Calculated properties

Within r²SCAN+rVV10, the etch step *WF4 + *F → WF5(g) (the W is an adatom, and takes F from the terrace) on W(110) with 0.9 F per nm² on its terrace (1.13 nm² cell) (remark: not checked against measurements) is found to have a ΔE_r for forming the adsorbed products, before they desorb of 0.68 eV and a ΔE_rxn with the product adsorbed in its lowest-energy form found of 0.60 eV.
The reaction Si-O + H2 → Si-H + H-O of one molecule with one Si-O bond in PSG with a 1:8 P:Si atomic ratio (modeled as Si₃₂P₄O₇₄) (at one 1.63 Å bond picked for a low transition state, with the attacked Si bonded to 4 O, and the leaving O to 2 Si at an angle of 127° to the bond) was studied in rev-vdW-DF2 on r²SCAN+rVV10 geometries (remark: the same calculation in r2SCAN+rVV10 missed its lab check on reaction energies; the glass is a bond-switching model), where its E(product) − E(empty glass) − E(free molecule) equals 0.98 eV.
SiH₂CH₃* dissociation to SiHCH₃* + H* on Ni-terminated δ-Ni₂Si(100) (cell axes ordered b < a < c) was studied in r²SCAN+rVV10//rev-vdW-DF2 (remark: not checked against measurements), where its ΔE of reaction with adsorbates at infinite separation equals 0.42 eV.
The reaction MoF6 → MoF6* (between the inhibitors) at a full inhibitor layer of butanal (bound by butanal → C4H7O* + ½ H2; 5.6 per nm²), less one molecule per cell, on bare TiN(100) surface (1.78 nm² cell) was studied in rev-vdW-DF2//r²SCAN+rVV10 (remark: not checked against measurements), where its ΔE_rxn (separated reactants → adsorbed products) equals -2.63 eV.
Within rev-vdW-DF2, the BHOH* fragmentation step giving BH* + OH* on an Mo(111) slab (remark: not checked against measurements) is found to have a ΔE of reaction with adsorbates at infinite separation of -0.09 eV.
the reaction SiBr3I* → SiBr2I* + Br* on Si-terminated ZrSi2(021) (axes c < a < b) was studied in rev-vdW-DF2 (remark: not checked against measurements), where its ΔE of reaction with adsorbates at infinite separation equals -1.73 eV.
Within RPBE//rev-vdW-DF2, the H₂O* + Cl* → HCl* + OH* step on the (110) surface of IrAl with mixed Al/Ir termination (remark: not checked against measurements) is found to have a ΔE of reaction with adsorbates at infinite separation of 0.74 eV.
The reaction [C7H17NO2Si]H* + HfCl4 → [C7H17NO2Si]HfCl3* + HCl at a full inhibitor layer of (3-aminopropyl)triethoxysilane (bound by APTES + H* → SiC7H18NO2* + C2H6O; 1.4 per nm²), less one molecule per cell, on amorphous SiO2 with 4.1 OH per nm² (1.45 nm² cell) was studied in optB88-vdW//r²SCAN+rVV10 (remark: not checked against measurements; one patch of a glass that a learned potential made; the slab has a lower form), where its ΔE_rxn (separated reactants → adsorbed products) equals 0.49 eV and its overall reaction energy, separated reactants to separated products equals 0.55 eV.
the reaction Ti(N(CH3)2)2(Cp)* → Ti(N(CH3)2)2* + (Cp)* on Al-terminated γ-TiAl(110) was studied in rev-vdW-DF2 (remark: this method puts whole depositions too far uphill), where its ΔE of reaction with adsorbates at infinite separation equals 0.62 eV.
Within r²SCAN+rVV10//rev-vdW-DF2, the loss of CO* from Pt(CO)* to leave Pt* on the Si-terminated (011) facet of PtSi (axes chosen so that b < a < c) (remark: this method puts whole depositions too far uphill) is found to have a ΔE of reaction with adsorbates at infinite separation of 1.51 eV.
Within RPBE//rev-vdW-DF2, the reaction Ni(CH3C(CH2)CH3)Cl* → NiCl* + CH3C(CH2)CH3* on Al/Ni-terminated NiAl(110) (remark: this method puts whole depositions too far uphill) is found to have a ΔE of reaction with adsorbates at infinite separation of 0.68 eV.
Within rev-vdW-DF2, the reaction Ta((CH3)3CN)(N(CH3)2)(NH3)* → Ta((CH3)3CN)(NH3)* + N(CH3)2* on N-terminated ε-TaN(10-11) (remark: this method puts whole depositions too far uphill) is found to have a ΔE of reaction with adsorbates at infinite separation of 0.22 eV.